CrCu₈ (I4/mmm) | PBEsol | density of states within about 0.2 eV of the Fermi energy: 0.412 states/eV per atom | spin polarisation in the vicinity of the Fermi level: 0.86 % | Voigt–Reuss–Hill shear modulus: 56.37 GPa | Young's modulus (Voigt–Reuss–Hill average): 151.2 GPa | elastic stiffness constant C11: 258.8 GPa | elastic stiffness constant C12: 77.44 GPa
Ti3Ni2Si4 (C2/m), (001) surface, 20.4 Å film | PBEsol | density of states within about 0.2 eV of the Fermi energy: 0.533 states/eV per atom
CeTiGe (P4/nmm), (100) surface, 8.0 Å film | PBEsol+SOC | density of states within about 0.2 eV of the Fermi energy: 2.847 states/eV per atom | max. atomic spin moment ms: 0.940 μ_B | largest magnitude of the atomic orbital moment μL: 0.852 μ_B
Ni₂AuCu(1 0 0) slab (I4̄m2), film thickness 5.5 Å | LDA | density of states within about 0.2 eV of the Fermi energy: 1.455 states/eV per atom | max. atomic spin moment ms: 0.492 μ_B
La3RuIn (P63/mmc), (10-10) surface, 6.5 Å film | PBEsol | density of states within about 0.2 eV of the Fermi energy: 1.219 states/eV per atom
IrRhZnSn(1 1 0) slab (F4̄3m), film thickness 6.6 Å | LDA | density of states within about 0.2 eV of the Fermi energy: 0.629 states/eV per atom
LaRhGe (C2/m) | r2SCAN+SOC | density of states within about 0.2 eV of the Fermi energy: 0.451 states/eV per atom
Pt₃In(1 0 0) slab (I4/mmm), film thickness 4.1 Å | MS-B86bl | density of states within about 0.2 eV of the Fermi energy: 0.952 states/eV per atom
MgZr₃Rh₄(112̄0) slab (R3̄m), film thickness 11.4 Å | HSE03 | density of states within about 0.2 eV of the Fermi energy: 0.419 states/eV per atom
MgNi₂In₄(101̄1) slab (R3̄m), film thickness 3.7 Å | PBEsol (remark: doubtful) | density of states within about 0.2 eV of the Fermi energy: 0.549 states/eV per atom
Zr3Ta2C5 (C2/m), (100) surface, 9.3 Å film | HSE06 | density of states within about 0.2 eV of the Fermi energy: 0.339 states/eV per atom
Ti₅In₄Al(1 0 1) slab (P4/mmm), film thickness 8.7 Å | r2SCAN+SOC | density of states within about 0.2 eV of the Fermi energy: 0.854 states/eV per atom